Calculated properties

GGA-PBE gives Ag2BrI (100) [C2/m, No. 12] (19.2 Å slab) (remark: doubtful: the cells may differ in a second way, such as a distortion that only some of them made, so their differences needn't come from the stated change) a surface energy of 0.00 J/m^2. GGA-PBEsol gives the La_{Sr} defect in Sr2TiNbO6 [I4/m, No. 87] (1/6 substitution) a lattice constant a of 5.576 angstrom, a lattice constant c of 7.956 angstrom, a mean distance between the dopant and its 12 nearest neighbours of 2.774 angstrom and a relative change in mean atomic volume of 0.214 %. r2SCAN+rVV10 gives InGa2Sb3 (100) [I-4m2, No. 119] (8.8 Å slab) (remark: doubtful: it includes the strain energy of another functional's geometry) a surface energy of 0.61 J/m^2. GGA-PBE gives rock-salt PbSe [Fm-3m] a longitudinal wave velocity of the polycrystalline aggregate of 3.218 km/s, a transverse elastic wave velocity in the polycrystal of 1.833 km/s and a Debye temperature from elastic constants of 194.9 K. In the lab, it shows a longitudinal speed of sound of 3220 m/s (NaCl type), a transverse speed of sound of 1.75 km/s (300 K, ultrasonic pulse-echo) and a Debye temperature of 138 K (200 K, calorimetric). HSEsol predicts that a 2D sheet of Al6Te3SeS2 (remark: doubtful) has an EA of 3.63 eV. GGA-PBE predicts that the (100) surface of Ni3Fe [Pmmn] (6.1 Å film) has a WF of 4.97 eV. GGA-PBE predicts that ZrSiC2 (10-10) [P63mc, No. 186] (8.6 Å slab) (remark: doubtful: it includes the strain energy of another functional's geometry) has a surface energy of 1.27 J/m^2. DFT-LDA predicts that a (001) slab of Co2C (dicobalt carbide) [Pnnm, No. 58] (5.7 Å slab) has a density of states N(E) averaged over approximately EF ± 0.2 eV of 1.533 states/eV per atom. GGA-PBEsol predicts that the Sb_{Ni} defect in CoNiO2 [R-3m, No. 166] (1/7 substitution) has a density of states N(E) averaged over approximately EF ± 0.4 eV of 0.706 states/eV per atom, a spin polarisation near the Fermi level of -56.25 %, a cell spin magnetic moment of 8.153 μ_B and a largest local magnetic moment (spin contribution) of 2.278 μ_B. GGA-PBE gives CoRh2Al3 [P-3m1, No. 164] a Hill-averaged shear modulus GH of 100.9 GPa, a Young's modulus E in the Hill approximation of 257.1 GPa, a highest phonon frequency at q = 0 for the cell used in the calculation of 335.8 cm-1, a Drude plasma energy ħω_p averaged over directions of 4.463 eV, an intraband plasma energy for polarisation parallel to the basal plane of 4.472 eV and a Drude ħω_p (c-axis component) of 4.444 eV. GGA-PBE predicts that Pt2Mo-type MoNi2 (001) (15.2 Å slab) has a calculated bandgap of 0.00 eV. GGA-PBE predicts that a neutral Ta vacancy in TaSe2 [P63/mmc] (24-atom cell, Se-rich) (remark: doubtful: it includes the strain energy of another functional's geometry) has an E_f of 1.36 eV.